Calculated properties

compound  symmetry  system  functional  result
tetragonal ZnIn2Se4 (zinc indium selenide)  P-42m, #111  +1% equibiaxial strain in (001)  PET-OMat-S (machine-learned potential)  energy relative to the unstrained cell 0.765 meV/atom; mean in-plane stress, positive in tension 0.430 GPa
monoclinic BiO2 (bismuth tetroxide)  C2/c, #15  under uniaxial strain of -1.6% in the [100] direction  vdW-DF3-opt2  energy relative to the unstrained cell 1.692 meV/atom; uniaxial stress, positive in tension -2.203 GPa
H4NBr phase III  -  under uniaxial strain of -0.75% in the [100] direction  PBEsol+D3  energy relative to the unstrained cell 0.074 meV/atom; uniaxial stress, positive in tension -0.317 GPa
rhombohedral In4GaP2Sb3  R3m, #160  -2% equibiaxial strain in (0001)  PBEsol  energy relative to the unstrained cell 8.174 meV/atom; mean in-plane stress, positive in tension -2.278 GPa
rhombohedral SrCO3 (strontium carbonate)  R3m, #160  -1.5% equibiaxial strain in (11-20)  MS0  energy relative to the unstrained cell 2.637 meV/atom; mean in-plane stress, positive in tension -1.793 GPa
Hg3SSe2  P3m1  -2.4% uniaxial strain along [11-20], other dimensions held  LDA  energy relative to the unstrained cell 3.803 meV/atom; uniaxial stress, positive in tension -1.920 GPa
cubic FrCdCl3  Pm-3m, #221  [110]–[001] shear strain: +2.25%  r²SCAN+SOC  energy relative to the unstrained cell 0.751 meV/atom; shear stress 0.363 GPa
monoclinic TaPtSe3Te  Cm, #8  -1.2% equibiaxial strain in (100)  vdW-DF-cx  energy relative to the unstrained cell 2.855 meV/atom; mean in-plane stress, positive in tension -1.651 GPa
tetragonal MgZnS2  P-4m2, #115  -1% equibiaxial strain in (001)  OFR2  energy relative to the unstrained cell 0.638 meV/atom; mean in-plane stress, positive in tension -0.765 GPa
tetragonal Cs2PbCl2At2  I4/mmm, #139  under uniaxial strain of +2% in the [110] direction  r2SCAN  energy relative to the unstrained cell 1.249 meV/atom; uniaxial stress, positive in tension 0.434 GPa
tetragonal SrCu2O2  I41/amd, #141  +2% [001] uniaxial strain, lateral dimensions fixed  r²SCAN+D4  energy relative to the unstrained cell 3.669 meV/atom; uniaxial stress, positive in tension 3.915 GPa
tetragonal BeCu2SiS4  I-42m, #121  +3% equibiaxial strain in (100)  PET-MAD-S 1.6 (machine-learned potential)  energy relative to the unstrained cell 10.41 meV/atom; mean in-plane stress, positive in tension 3.301 GPa
h-boron nitride  P63/mmc, #194  under uniaxial strain of +0.75% in the [1-100] direction  r²SCAN+rVV10  energy relative to the unstrained cell 1.357 meV/atom; uniaxial stress, positive in tension 6.544 GPa
alpha-NaFeO2-type SrHfN2  R-3m, #166  +1% equibiaxial strain in (0001)  r2SCAN  energy relative to the unstrained cell 3.275 meV/atom; mean in-plane stress, positive in tension 3.869 GPa
tetragonal CsRbGeBr4  I4mm, #107  -1% equibiaxial strain in (110)  r2SCAN  energy relative to the unstrained cell 0.772 meV/atom; mean in-plane stress, positive in tension -0.331 GPa
orthorhombic BaCaBeSb2  Cmc21, #36  +0.8% equibiaxial strain in (100)  PBEsol  energy relative to the unstrained cell 0.810 meV/atom; mean in-plane stress, positive in tension 0.557 GPa
monoclinic SrMg3SnN4  Cm, #8  (001) in-plane biaxial strain of +2.25%, no out-of-plane cell relaxation  SevenNet-0 (machine-learned potential)  energy relative to the unstrained cell 9.751 meV/atom; mean in-plane stress, positive in tension 4.457 GPa
rhombohedral Ga4C3  R-3m, #166  +1.6% equibiaxial strain in (0001)  PBEsol  energy relative to the unstrained cell 7.611 meV/atom; mean in-plane stress, positive in tension 6.023 GPa
alpha-NbPd3  -  -1.5% equibiaxial strain in (110)  PET-OMat-S (machine-learned potential)  energy relative to the unstrained cell 7.452 meV/atom; mean in-plane stress, positive in tension -5.170 GPa
Ca2Si  Fm-3m  +1.5% uniaxial strain along [001]  LDA  energy relative to the unstrained cell 1.589 meV/atom; uniaxial stress, positive in tension 1.229 GPa
orthorhombic K2CaH3F  Immm, #71  -0.5% equibiaxial strain in (001)  PBEsol+D4  energy relative to the unstrained cell 0.218 meV/atom; mean in-plane stress, positive in tension -0.378 GPa
trigonal TiSn3S3Se5  P3m1, #156  under uniaxial strain of -0.8% in the [1-100] direction  PET-MAD-S 1.6+D3(BJ) (machine-learned potential)  energy relative to the unstrained cell 0.387 meV/atom; uniaxial stress, positive in tension -0.781 GPa
trirutile-type magnesium ditantalate  -  (001) in-plane biaxial strain of +3%, no out-of-plane cell relaxation  r2SCAN  energy relative to the unstrained cell 25.47 meV/atom; mean in-plane stress, positive in tension 11.10 GPa
Ti2N  P-3m1  +1.2% shear strain between [11-20] and [1-100]  MACE-MPA-0 (machine-learned potential)  energy relative to the unstrained cell 0.751 meV/atom; shear stress 1.621 GPa